First-principles data

## amorphous In-Ga-Zn oxide (In:Ga:Zn = 1:3:6), O atom (bonded to 1 In, 1 Ga and 1 Zn; 2.91 Å from the defect) at an O vacancy with one H 2.9 Å away (charge -1; as H on metal; the missing O was bonded to 1 Ga and 3 Zn; the metals nearest to the vacant site are Zn at 1.7 Å, Ga at 1.7 Å, Zn at 1.7 Å, Zn at 2.6 Å and Zn at 2.9 Å)
LAK on r2SCAN geometries results
remark: such values missed their lab check; a learned potential made the glass; metals trap two of the electrons, and in HSE06 such forms are almost never as stable as charge +1
¹⁷O QCC (C_Q): 4.58 MHz

## adsorbed S atom on CoAl(110) with mixed Al–Co termination, 1.5 S atoms/nm², most stable site
RPBE on rescaled rev-vdW-DF2 geometries results
remark: the same calculation in rev-vdW-DF2 missed its lab check on pure metals
S adsorption energy E_ads referenced to gas-phase H2S minus H2 (negative values are exothermic): -1.61 eV

## Si0.5Ge0.5(100) with each dimer bearing OH at its Si end and H at its Ge end, on alternating sides from dimer to dimer along the row, band of the C-H stretch of CH3 bonded to N (one mode per cell) at the reacting site after the step O-H* + Hf(NMe2)4 → O-Hf(NMe2)3* + HNMe2, 1.2 nm² cell
DFT (PBEsol) results
remark: not checked against measurements; one random arrangement of the alloy; the product may have lower forms
infrared intensity per cell for polarization perpendicular to the surface: 12 km/mol

## an O vacancy near the interface of orthorhombic Hf0.5Zr0.5O2(100) on amorphous Al2O3, 5.1 Å into the amorphous Al2O3 from interface 2, at a site bonded to 3 Al, Fermi level at the VBM of orthorhombic Hf0.5Zr0.5O2, against O2 molecules
HSE06 hybrid DFT results
remark: one site in one model; a lower structure may be missing; not checked against measurements
formation energy of the +2 charge state: -0.18 eV

## Hf atom dissolved interstitially in amorphous NbN, relaxed from the largest voids, mean over sites
RPBE on r2SCAN geometries results
remark: the same calculation in r2SCAN missed its lab check; a learned potential made the glass; other atoms move most in some hops; some hops don't start from their lowest state; single hops understate the barrier to diffusion
lowest single-hop migration barrier: 2.07 eV
saddle-point solution energy of the lowest-barrier hop vs. bulk Hf: 0.79 eV

## gallium arsenide, complex of C replacing As and S replacing As, in its lowest form at each charge
HSE06 hybrid DFT results
relaxation volume in charge state 0: -30.6 Å³
minimum dE_f/dε over defect orientations for biaxial tensile strain in the (001) plane, charge state 0: 150 meV/%
biaxial strain coefficient of the defect formation energy ((001) plane, tensile positive), highest value over all orientations, charge state 0: 162 meV/%
strain derivative of the defect formation energy for uniaxial stress along [110] (tensile strain positive), charge state 0, minimum over defect orientations: 65 meV/%
maximum ∂E_form/∂ε over orientations, uniaxial tension along [110] with lateral relaxation, charge state 0: 85 meV/%

## magnesium aluminate spinel, Au in an interstitial position
r2SCAN with HSE06 band edges results
remark: a lower state may be missing; spin-orbit coupling matters here, and is left out; less sure for a partly filled d or f shell; the host's gap may be too narrow
(2+/+) defect level above the top of the valence band: 1.76 eV
(2+/+) defect level below the bottom of the conduction band: 5.42 eV
(+/-) defect level above the top of the valence band: 5.47 eV
(+/-) defect level below the bottom of the conduction band: 1.71 eV

## an N vacancy near the interface of Si3N4 on the polar faces of Al0.25Ga0.75N, 5.0 Å into the amorphous Si3N4 from interface 1, the metal face, (0001), of Al0.25Ga0.75N against Si3N4, at a site bonded to 3 Si
HSE06 hybrid DFT results
remark: one site in one model; includes a wider rearrangement of the stack; its rebonding leaves an atom further out short of a bond; this method missed its lab check; includes rebonding
ΔQ = (Σ m_i ΔR_i²)^½ between charge states +3 and +1: 18.4 amu^½ Å

## a-HfO2 (6.7 OH/nm²), surface Hf atom (bonded to 5 O; 3.1 Å below the adsorbate-free surface's top heavy atom) beside reacted SiH2 (turned into H3OSi (with OH from the slab, on O)), coverage 0.84 per nm²
r2SCAN ΔSCF on r2SCAN+rVV10 geometries results
remark: its lab check passed, but had no case like this; one small patch, and a learned potential made the glass; other products may be lower; less sure for a transition metal in a compound
initial-state part of BE(Hf 4f7/2) − BE(substrate Hf 4f7/2): 0.09 eV

## titanium silicon carbide [P6_3/mmc], Au replacing C
r2SCAN meta-GGA results
net Bader charge of gold: -1.09 e
local magnetic moment on Au: 0 μ_B
relaxation volume ΔV_rel: 14.2 Å³
shortest Au-Ti interatomic distance: 2.45 Å
shortest Au-C interatomic distance: 2.50 Å
shortest Au-Si interatomic distance: 3.08 Å

## GeSe2 with an amorphous structure, reaction Ge-Se + H2 → Ge-H + H-Se of one molecule with one Ge-Se bond, at one 2.38 Å bond picked as typical, with the attacked Ge bonded to 4 Se, and the leaving Se to 2 Ge at an angle of 80° to the bond, at the transition state
r2SCAN+rVV10 results
remark: a learned potential made the glass; other bonds change too
imaginary frequency (rest of the glass fixed): 226 1/cm
distance of the departing selenium atom from the attacked germanium atom: 3.89 Å
distance of the molecule's attacking hydrogen atom from the attacked germanium atom: 1.97 Å
attacking hydrogen–transferred hydrogen separation: 0.82 Å
Se···H distance (leaving atom to transferred atom): 2.04 Å

## precursor complex in the gas-phase ligand metathesis of WH2Cl4 with AlH3 giving WH3Cl3 and AlH2Cl, singlet
ωB97X-D3(BJ) results
W-Cl bond length (bond that breaks during the reaction): 2.29 Å
Mayer bond order of the W–Cl bond broken in the reaction: 1.17
Al-H bond length (bond that breaks during the reaction): 1.76 Å
Mayer bond order of the Al–H bond broken in the reaction: 0.31
d(W–H) for the bond formed by the reaction: 1.76 Å
W–H Mayer BO (bond made in the reaction): 0.59

## silicon carbide [P6_3mc], interstitial hydrogen at a (0001) single Shockley-type stacking fault, (3,1) in Zhdanov notation,, 4H polytype, Zhdanov numbers counted towards the Si face, charge +1
r2SCAN (VASP) results
remark: not checked against measurements; a relaxation didn't converge; uncertain by about 0.005 eV from the potential step across the fault
segregation energy E_fault − E_far for the lowest site near the polar fault's middle, with E_far taken on the side where the guest's energy is lower: 0.004 eV

## interstitial C near the interface between nitrided SiO2 and the polar faces of 4H-SiC, 1.2 Å into the amorphous SiO2 from interface 1, the Si face, (0001), of 4H-SiC against nitrided SiO2, bonded to 1 C + 1 H at charge +2, bonded to 1 C + 1 H + 2 Si at charge -2
TASK results
remark: one site in one model; the defect moves or rebonds away from this site; the same calculation in HSE06 missed its lab check
thermodynamic charge-state transition energy (+1/0) measured from the valence band top of 4H-SiC: 0.60 eV
thermodynamic charge-state transition energy (0/-2) measured from the valence band top of 4H-SiC: 2.79 eV

## In-Ga-Zn oxide (amorphous, 3:1:2 metal atomic ratio), O atom (bonded to 3 In and 1 Ga; 2.42 Å from the defect) at an O vacancy holding two H (charge 0; as two H on metals; the missing O was bonded to 1 In and 2 Zn; nearest metals Zn at 2.0 Å, In at 2.0 Å, Zn at 2.3 Å, In at 3.2 Å and Ga at 3.5 Å)
LAK on r2SCAN geometries results
remark: such values missed their lab check; a learned potential made the glass
¹⁷O QCC (C_Q): -3.28 MHz

## single adatom of Mg at a step of type A (square microfacet) on Pd(111)
transition-state theory on RPBE with PBEsol's prefactor results
remark: the same calculation in r2SCAN+rVV10 missed its lab check on barriers; the slab's magnetism may be an artefact
single-path hop rate of a step-attached adatom along the step foot at 25 °C: 2.3e+07 s⁻¹
single-path hop rate of a step-attached adatom along the step foot at 100 °C: 2.7e+08 s⁻¹
single-path hop rate of a step-attached adatom along the step foot at 250 °C: 4.6e+09 s⁻¹
single-path hop rate of a step-attached adatom along the step foot at 400 °C: 2.2e+10 s⁻¹

## low-cristobalite SiO2(101) carrying 4.9 single (Q³) SiOH groups per 100 Å², reaction O-SiHMe(OEt)* + H2O → O-SiHMe(OH)* + EtOH (co-reactant's ligand exchange; following O-H* + SiHMe(OEt)2 → O-SiHMe(OEt)* + EtOH; the grafted Si is bonded to one O of the surface), 1.63 nm² cell
transition-state theory on RPBE//r2SCAN+rVV10 results
remark: r2SCAN+rVV10 missed its lab check on barriers; a higher saddle may lie on the way
log10(k_f/s⁻¹) at 300 °C starting from the adsorbed pre-reaction complex: 0.3
log10(k_f/s⁻¹) at 400 °C starting from the adsorbed pre-reaction complex: 1.9

## magnesium oxide, complex of Ga replacing Mg and H in an interstitial position, in its lowest form at each charge
DD-r2SCAN results
remark: the pair may not be bound; not checked against measurements
relaxation volume in charge state +2 with the Fermi level at the valence band maximum: 5.1 Å³
relaxation volume for q = +2, E_F at the CBM: 25.9 Å³
slope of defect formation energy vs. (001) biaxial tensile strain, charge state +2, Fermi level at VBM: -81 meV/%
dE_f/dε for uniaxial stress ∥ [110] (ε > 0 in tension, q = +2, E_F = E_VBM, min. over orientations): -59 meV/%
maximum strain derivative of the defect formation energy over orientations, uniaxial tension along [110], charge state +2, Fermi level at the VBM: -17 meV/%

## hydroxylated w-ZnO(0001) with a bridging OH coverage of 5.6 nm⁻², Cl atom (bonded to Zn of the surface; accepting an H bond from O) of reacted SiHCl3 (split into Cl2HSi (on O) and Cl (on Zn)), coverage 0.92 per nm²
r2SCAN+rVV10 results
remark: the slab has an unscreened polarization field; other products may be lower
Cl(adsorbate)-Zn(surface) bond distance: 2.27 Å
H···A distance as acceptor A in O–H···A: 2.32 Å
vertical position with respect to the top non-H surface atom prior to adsorption: 0.9 Å

## pristine (0001) facet of β-phase Si3N4, C atom (bonded to 3 H and C; 3.5 Å above the adsorbate-free surface's top heavy atom; one of 3 alike) of intact adsorbed SiH2(NEt2)2, coverage 0.67 per nm²
r2SCAN ΔSCF on r2SCAN+rVV10 geometries results
remark: not checked against measurements; the surface is metastable, as it has a lower form; partly dissociated, with a bond stretched by over 18%; at best metastable, as a reacted form is lower
core-level C 1s binding-energy shift relative to C bonded to 3 H and C in gaseous SiH2(NEt2)2: 0.60 eV
initial-state part of the C 1s shift (relative to C bonded to 3 H and C in gaseous SiH2(NEt2)2): 1.46 eV
final-state (screening) part of the C 1s shift (relative to C bonded to 3 H and C in gaseous SiH2(NEt2)2): -0.86 eV

## Si3N4 on Si(001), N atom (bonded to 1 H at 1.03 Å and 3 Si at 1.79 to 2.00 Å; bonded to the added H; 0.2 Å into the amorphous Si3N4 from the interface) at interstitial H (charge +1; 0.4 Å into the Si from the interface) in a stack
HSE06 ΔSCF results
remark: atoms' shifts narrowly missed their lab check; one small model of the interface
ΔE_B(N 1s) relative to the same atom in the defect-free system: 2.32 eV

## amorphous Ga-Zn-O with Ga:Zn = 1:1, O atom (of a hydroxyl; neighbours Zn at 1.99 Å (which has 4 O), Zn at 2.03 Å (4 O), Zn at 2.10 Å (4 O); H at 1.007 Å; 1.01 Å from the defect) at interstitial H (charge -1; as a hydroxyl; nearest metals Zn at 2.4 Å, Zn at 2.4 Å, Zn at 2.5 Å, Zn at 2.6 Å and Ga at 2.7 Å)
r2SCAN meta-GGA results
remark: such values missed their lab check; a learned potential made the glass; metals trap two of the electrons; includes a lasting rearrangement of the glass
¹⁷O QCC (C_Q): -3.22 MHz
asymmetry η_Q of the quadrupole coupling tensor: 0.25

## In-Ga-Zn oxide (amorphous, 2:1:3 metal atomic ratio), O atom (bonded to 1 In, 1 Ga and 1 Zn; 3.18 Å from the defect) at interstitial H (charge +1; as a hydroxyl; nearest metals Zn at 2.4 Å, In at 2.7 Å, In at 2.7 Å, Zn at 2.9 Å and Zn at 3.0 Å)
r2SCAN meta-GGA results
remark: such values missed their lab check; a learned potential made the glass
¹⁷O QCC (C_Q): 4.44 MHz
asymmetry η_Q of the quadrupole coupling tensor: 0.81

## amorphous In-Ga-O with In:Ga = 2:1, In atom (bonded to 6 O at 2.07 to 2.23 Å), defect-free, quenched sample 8
r2SCAN meta-GGA results
remark: such values missed their lab check, which had only other elements; a learned potential made the glass
¹¹⁵In quadrupolar coupling constant C_Q: 170 MHz
asymmetry η_Q of the quadrupole coupling tensor: 0.71

## alpha-gallium oxide, Be replacing Ga
HSE06 hybrid DFT results
remark: the carriers may be the host's own; a charge may not be stable; a further charge may be stable; not checked against measurements
highest thermodynamically stable charge state: 3 e

## C [Fd-3m], S on C's site at the 90° Shockley partial, Burgers vector 1/6⟨112⟩, line along ⟨110⟩, glide plane (111), core structure: glide set, with the double-period reconstruction, one defect per 10.1 Å of line
HSE06 on r2SCAN geometries results
remark: the same calculation in r2SCAN missed its lab check in Si
defect–dislocation binding energy at midgap E_F, q = 0 at the core and q = +1 in the bulk, positive for attraction: 4.25 eV
defect–dislocation interaction energy at defect charge q = +2, with attraction counted as positive: 1.73 eV
defect–dislocation interaction energy at defect charge q = +1, with attraction counted as positive: 3.26 eV
defect–dislocation interaction energy at defect charge q = 0, with attraction counted as positive: 5.26 eV
defect–dislocation interaction energy at defect charge q = -1, with attraction counted as positive: 6.28 eV

## diamond cubic Si [Fd-3m], C on Si's site next to Pt on Si's site, in its lowest form at each charge
r2SCAN meta-GGA results
minimum principal component of the elastic dipole tensor for q = 0 (positive = expansive): -22.8 eV
intermediate principal elastic dipole component, charge 0 (sign convention: positive = expansive): -22.8 eV
elastic dipole tensor, max. principal value (q = 0, > 0 for expansion): -4.5 eV

## amorphous Ga-Zn-O with Ga:Zn = 1:2, Zn atom (bonded to 4 O; 3.40 Å from the defect) at interstitial H (charge -1; as a hydroxyl; nearest metals Zn at 2.4 Å, Zn at 2.4 Å, Zn at 2.4 Å, Zn at 2.7 Å and Ga at 2.9 Å)
r2SCAN meta-GGA results
remark: not checked against measurements; a learned potential made the glass; it may ionize in a larger cell; metals trap two of the electrons, and in HSE06 such forms are almost never as stable as charge +1; includes a lasting rearrangement of the glass; without the cell's charged background, about 0.2 eV higher per unit of positive charge; with the core hole its sign may differ
initial-state zinc 1s core-electron binding energy minus its mean value in the film without defects: -0.34 eV
Zn 1s binding energy shift in the initial-state approximation, relative to the same atom without the defect: 0.11 eV

## silicon (amorphous, hydrogenated, 10 at.% H, cell formula H12Si108), reaction Si-H + HCl → Si-Cl + H2 of one molecule with one Si-H bond, at one 1.5 Å bond picked as typical, with the attacked Si bonded to H at 1.50, Si at 2.33, Si at 2.35 and Si at 2.48 Å, and the leaving H to 1 Si
r2SCAN+rVV10 results
remark: a learned potential made the glass; some cells of the glass have a lower form
zero-point energy correction to the pre-reaction complex energy (relative to the free gas and the empty glass): 0.05 eV
ZPE correction to the TS energy (relative to the gas-phase molecule and the empty glass): 0.01 eV
ΔZPE of reaction (free gas + empty glass → reacted glass + gas-phase by-product): -0.07 eV

## clean hexagonal La2O3(0001), surface O atom (bonded to 4 La; 0.9 Å below the adsorbate-free surface's top heavy atom; one of 3 alike) beside reacted hexafluorobutadiene (split into 3 × F (on La) and C4F3 (on La and O)), coverage 0.83 per nm²
r2SCAN on r2SCAN+rVV10 geometries results
remark: other products may be lower
Q_Bader of O (ground state): -1.36 e
initial-state O 1s CLS range over like atoms (max − min): 0.11 eV

## cubic yttrium oxide, Ge replacing Y, charge 0, spin 1/2, on the Y site with 6 O at a mean 2.28 Å, about C3 symmetry, nucleus: Y with 6 O at 2.26 to 2.31 Å, 5.17 Å from the atom with the most spin, mean of 3 alike
r2SCAN on HSE06 geometries results
remark: this charge is never the stable one
Voronoi spin population of the atom: 0.001 electrons

## amorphous Ga-Zn oxide (Ga:Zn = 5:1), Ga atom (with a share of the trapped electrons; neighbours O at 1.84, 1.84 and 1.87 Å; nearest metal Ga at 2.39 Å; 1.76 Å from the defect) at an O vacancy with one H 2.2 Å away (charge -1; as H on metal; the missing O was bonded to 2 Ga and 1 Zn; the metals nearest to the vacant site are Ga at 1.6 Å, Ga at 1.7 Å, Zn at 2.4 Å, Ga at 3.0 Å and Ga at 3.1 Å)
HSE06 ΔSCF on r2SCAN geometries results
remark: not checked against measurements; a learned potential made the glass; metals trap two of the electrons; without the cell's charged background, about 0.2 eV higher per unit of positive charge
Ga 2p core-level binding energy shift relative to the Ga average in the defect-free film: -0.73 eV